First-principles data

Compound	Symmetry	Case	Theory	Remark	Result
La₂Pd₄Pt₂Ga	C2/m, #12	-	MACE-MPA-0 (machine-learned potential)	-	speed of sound (shear waves, polycrystal) 1.774 km/s; θD from the mean sound velocity 220.7 K
TiSi3O8	Immm	-	MACE-MPA-0 (machine-learned potential)	-	Voigt–Reuss–Hill shear modulus 174.2 GPa; Young's modulus E in the Hill approximation 426.2 GPa; mixing enthalpy with respect to P42/mnm TiO₂ and P42/mnm SiO₂ 44.88 meV/atom; VRH Poisson's ratio 0.223; longitudinal acoustic velocity (polycrystalline average) 10.86 km/s; speed of sound (shear waves, polycrystal) 6.485 km/s
ScNi₂Au	P4/mmm, #123	neutral gold vacancy defect (v_Au), cell size N_atoms = 32	hybrid DFT (HSE06)	doubtful	density of states within about 0.4 eV of the Fermi energy 0.095 states/eV per atom
ordered Ba₀.₇₅Ca₀.₂₅F₂	I4/mmm, #139	neutral calcium antisite on the barium site (Ca_Ba) (site 2 of 2), 24-atom cell, μi = μi(pure element)	DFT-PBEsol	doubtful: it relaxed to a cell whose proportions differ from the given one's by over 8%	formation enthalpy 0.19 eV
ZnGeO₃ ilmenite	-	rhenium on the zinc site (Re_Zn), 1 of 8 replaced	vdW-DF2	doubtful: the moment doesn't fit the electron count, so bands are partly filled on this k-mesh	net spin magnetic moment per cell 1.317 Bohr magnetons; maximum site-projected spin moment 1.144 Bohr magnetons
NaN3	R-3m	(11-20) surface, 10.9 Å film	DFT (r2SCAN)	-	E_vac − E_VBM 5.52 eV
Zr₂AuAl₂ (100)	P4/mbm, #127	d_slab = 16.4 Å	r²SCAN+SOC	-	density of states within about 0.2 eV of the Fermi energy 0.452 states/eV per atom
LiAc₂FeO₆	Fm3̄m, #225	-	DFT-PBEsol	not the ground state	maximum site-projected spin moment 2.227 Bohr magnetons